Calculated properties

Formula, Space group, Case, Functional, Result, lab value
YSc3AlN5, Cm, "carbon dopant on a nitrogen site (next to 4 Sc and 2 Y), 1-in-15 replacement", r²SCAN, lattice constant a 10.60 Å; lattice constant b 3.207 Å; lattice constant c 7.875 Å; mean distance from the doped site to its 6 nearest neighbours 2.321 Å; change in volume per atom 0.805 %, -
γ-CuI, -, -, r2SCAN+D3(BJ), computed smallest direct gap 1.749 eV, band gap 3.1 eV (zincblende)
HfPtSi2, Pmc2_1, "(010) surface, 6.8-Å-thick slab", GGA-PBE, density of states within about 0.2 eV of the Fermi level 0.692 states/eV per atom, -
Sc3In2N5, -, "(100) film, about 9 Å thick ({211} on the underlying cubic axes), with Ga for the outermost Sc", GGA-PBEsol, electron affinity 4.63 eV, -
MnP-type PdSi, Pnma, "(100) surface, 8.4-Å-thick slab", PW91, density of states within about 0.2 eV of the Fermi level 0.373 states/eV per atom, -
TiTaAl6, P4/mmm, "neutral tantalum vacancy, 32-atom cell, μi = μi(pure element)", r²SCAN, defect formation energy 1.93 eV, -
ordered Hf0.5Ti0.5WSi2, Pm, "germanium dopant on a silicon site (site 1 of 8), 1-in-16 replacement", r²SCAN, density of states within about 0.4 eV of the Fermi level 0.520 states/eV per atom, -
V3GeN, Cmcm, "(110) surface, 8.6-Å-thick slab", r²SCAN, surface energy 2.36 J/m², -